Computed values

r2SCAN run on KGdBeF6 [P21/m] finished: magnitude of the VBM offset between spin channels = 0.29 eV
r2SCAN run on Ca3F7 [C2/m, No. 12] finished: magnitude of the VBM offset between spin channels = 0.01 eV
r2SCAN run on KLi2SiF8 [P-1] finished: magnitude of the VBM offset between spin channels = 0.00 eV
r2SCAN run on SrYbF5 [C2/c, No. 15] finished: magnitude of the VBM offset between spin channels = 1.00 eV